Computed values

[r2SCAN+rVV10] In2Se2S (C2/m, no. 12), at 300 K: cubic forces at classical thermal displacements percent of harmonic = 20, four phonon percent of heat carrying phonons scattering = 8, tunnelling percent of conductivity = 5
[r2SCAN meta-GGA] La3BiO7 (Cmcm, no. 63), at 300 K: lattice thermal conductivity (a) = 2.5 W/(m K), lattice thermal conductivity (b) = 3.3 W/(m K), lattice thermal conductivity (c) = 4.2 W/(m K)
[HSE06 hybrid DFT] PrAuSn (P63mc, no. 186), negative charge carriers (e⁻): Seebeck coefficient at 900 K (doping 1e+18 per cm³) = -16 μV/K, Seebeck coefficient at 900 K (doping 1e+19 per cm³) = -17 μV/K, Seebeck coefficient at 900 K (doping 1e+20 per cm³) = -26 μV/K, Seebeck coefficient at 900 K (doping 1e+21 per cm³) = -64 μV/K
[HSE06 + spin-orbit coupling] CdGaAsS (R3m, no. 160): undoped Seebeck coefficient (a, 900 K) = -425 μV/K, undoped Seebeck coefficient (c, 900 K) = -726 μV/K